{"formula": "saddle point for the gas-phase SnCl4 + CH3SH → Sn(CH3S)Cl3 + HCl protonolysis reaction", "case": "on the singlet potential energy surface", "xc": "ωB97X-D3(BJ)", "absolute value of the imaginary frequency [cm^-1]": 793, "sum of Hirshfeld charges on the atoms of the first reactant [e]": -0.23}
{"formula": "second transition state in the aqueous cleavage of the Hf-N bond of Hf(OH)3-NHHf(OH)3 (a cluster model of the oxidised surface of a nitride of Hf) by F⁻", "case": "3 further explicit waters, etchant at 1 mol/L, a path on which the metal first binds the new group; at this point: Hf-N breaks", "xc": "B3LYP-D4/C-PCM", "absolute value of the imaginary frequency [cm^-1]": 67}
{"formula": "transition state of the gas-phase silylation NbH3Cp2 + Si2H6 → NbH2(SiH3)Cp2 + SiH4", "case": "on the singlet potential energy surface", "xc": "ωB97X-D3(BJ)", "absolute value of the imaginary frequency [cm^-1]": 242, "bond length d_Nb–Si of the additional bond between the two reacting species [Å]": 2.96, "MBO of the extra Nb–Si bond between the two reactants": 0.42, "sum of Hirshfeld charges on the atoms of the first reactant [e]": 0.20}
{"formula": "transition state of the gas-phase protolysis TaH3Cp2 + N2H4 → TaH3(NH2NH)Cp + CpH", "case": "on the singlet potential energy surface", "xc": "ωB97X-D3(BJ)", "absolute value of the imaginary frequency [cm^-1]": 1050, "sum of Hirshfeld charges on the atoms of the first reactant [e]": -0.21}
{"formula": "RuH(O)F3 + BH3 → RuH2(O)F2 + BH2F TS (ligand exchange, gas phase)", "case": "on the singlet potential energy surface", "xc": "ωB97X-D3(BJ)", "absolute value of the imaginary frequency [cm^-1]": 37, "sum of Hirshfeld charges on the atoms of the first reactant [e]": 0.17}
{"formula": "saddle point for the gas-phase SiH2(OCH3)2 + H2 → SiH3OCH3 + CH3OH protonolysis reaction", "case": "on the singlet potential energy surface", "xc": "ωB97X-D3(BJ)", "absolute value of the imaginary frequency [cm^-1]": 1098, "bond length d_Si–H of the additional bond between the two reacting species [Å]": 1.92, "MBO of the extra Si–H bond between the two reactants": 0.16, "sum of Hirshfeld charges on the atoms of the first reactant [e]": 0.01}
{"formula": "transition state of the gas-phase oxidative addition Rh(Me-amd)(CO)2 + HBr → RhH(Me-amd)Br(CO)2", "case": "singlet path; Me-amd: N,N'-dimethylacetamidinate", "xc": "ωB97X-D3(BJ)", "absolute value of the imaginary frequency [cm^-1]": 459, "sum of Hirshfeld charges on the atoms of the first reactant [e]": 0.25}
{"formula": "TiHI3 + SiH4 → TiH2I2 + SiH3I TS (ligand exchange, gas phase)", "case": "on the singlet potential energy surface", "xc": "ωB97X-D3(BJ)", "absolute value of the imaginary frequency [cm^-1]": 232, "bond length d_Ti–Si of the additional bond between the two reacting species [Å]": 2.57, "MBO of the extra Ti–Si bond between the two reactants": 0.49, "bond length d_Ti–H of the additional bond between the two reacting species [Å]": 2.01, "MBO of the extra Ti–H bond between the two reactants": 0.23, "sum of Hirshfeld charges on the atoms of the first reactant [e]": -0.08}
{"formula": "transition state of the gas-phase ligand exchange Pt(acac)2 + SiH2Cl2 → PtH(acac) + SiHCl2OC(CH3)(CHC(CH3)(O))", "case": "singlet path; acac: acetylacetonate", "xc": "ωB97X-D3(BJ)", "absolute value of the imaginary frequency [cm^-1]": 154, "bond length d_Pt–Si of the additional bond between the two reacting species [Å]": 2.90, "MBO of the extra Pt–Si bond between the two reactants": 0.17, "sum of Hirshfeld charges on the atoms of the first reactant [e]": 0.07}
{"formula": "the transition state of the gas-phase protolysis NbF3I2 + HI → NbF2I3 + HF", "case": "singlet path", "xc": "ωB97X-D3(BJ)", "absolute value of the imaginary frequency [cm^-1]": 839, "sum of Hirshfeld charges on the atoms of the first reactant [e]": -0.05}
{"formula": "transition state of the gas-phase protolysis W((CH3)3CN)2(N(CH3)2)2 + CH3OH → W((CH3)3CN)2(N(CH3)2)(CH3O) + HN(CH3)2", "case": "on the singlet potential energy surface", "xc": "ωB97X-D3(BJ)", "absolute value of the imaginary frequency [cm^-1]": 494, "sum of Hirshfeld charges on the atoms of the first reactant [e]": 0.01}
{"formula": "first transition state of Ti-O bond breaking in the aqueous etching of TiO2 by H3PO4 (modeled with the Ti(OH)2F-OTi(OH)3 cluster)", "case": "3 further explicit waters, etchant at 1 mol/L, a path on which the metal first binds the new group; at this point: Ti-O forms", "xc": "B3LYP-D4/C-PCM", "absolute value of the imaginary frequency [cm^-1]": 71}
{"formula": "the third transition state in the aqueous cleavage of the Si-N bond of Si(NH2)F2-NHSiH3 (a cluster model of silicon nitride) by HF2⁻ with NH4⁺", "case": "3 further explicit waters, etchant at 1 mol/L, its parts already together, associative path; at this point: Si-O forms", "xc": "B3LYP-D4/C-PCM", "absolute value of the imaginary frequency [cm^-1]": 81}
{"formula": "transition state of the gas-phase protolysis NbH3Cp2 + HCOOH → NbH2(HCOO)Cp2 + H2", "case": "on the singlet potential energy surface", "xc": "ωB97X-D3(BJ)", "absolute value of the imaginary frequency [cm^-1]": 417, "bond length d_Nb–H of the additional bond between the two reacting species [Å]": 2.56, "MBO of the extra Nb–H bond between the two reactants": 0.15, "sum of Hirshfeld charges on the atoms of the first reactant [e]": 0.53}
{"formula": "the transition state of the gas-phase insertion CoCl2 + SiF2 → Co(SiClF2)Cl", "case": "quartet path, step 2 of 2", "xc": "ωB97X-D3(BJ)", "absolute value of the imaginary frequency [cm^-1]": 99, "sum of Hirshfeld charges on the atoms of the first reactant [e]": 0.02, "Nα − Nβ on the first reactant fragment": 2.91}